Simulation summary

Formula, System, Theory, Remark, Result
"NH2 adsorbed on hydroxylated MgO(111), with 13.1 bridging OH per nm²", "coverage 1.09 per nm², intact", HSE06-D3//r2SCAN+rVV10, not checked against measurements, "adsorption energy, negative when adsorption is favourable -0.30 eV"
"hydroxylated α-Al2O3(0001), with 15.3 bridging OH per nm²", "recoil ejection of Al from the surface, kick along the outward normal to the Al atom, which has 6 Al-O bonds to the surface and lies 1.76 Å below the highest atom, 1.37 nm² cell at 0 K", r2SCAN molecular dynamics, "not checked against measurements; may be off, as the trajectory didn't conserve energy well", outward E_kin of Al(OH)3 after escape (estimate for 8.111 eV recoil) 0.20 eV
a shorted capacitor of polar (Pca21) Hf0.5Zr0.5O2 (001) between Ti-ended TiN(111) electrodes, "8 cation planes thick, ordered alloy, rock-salt TiN strained to fit the film, abrupt single-domain model, polarization counted from cubic fluorite, with 1/2 O added and 1/2 H added for each outermost cation at its top interface, polarized toward the top interface, planes counted from the interface that the polarization points away from", r2SCAN+rVV10, not checked against measurements, Bader charge averaged over the cations in cation plane 1 2.21 e; Bader charge averaged over the cations in cation plane 2 2.67 e; Bader charge averaged over the cations in cation plane 3 2.67 e; Bader charge averaged over the cations in cation plane 4 2.67 e; Bader charge averaged over the cations in cation plane 5 2.67 e; Bader charge averaged over the cations in cation plane 6 2.67 e
(-111)-oriented monoclinic ZrO2 after surface hydroxylation (4.5 × 10¹⁴ OH/cm² in bridging sites), "C atom (bonded to 2 H, C and Zn, and to Zr of the surface) of intact adsorbed ZnEt2, coverage 0.75 per nm²", PBEsol ΔSCF on r2SCAN+rVV10 geometries, not checked against measurements; a bond of the surface opens, "C 1s binding energy shift referenced to C bonded to 2 H, C and Zn in gaseous diethylzinc -1.23 eV"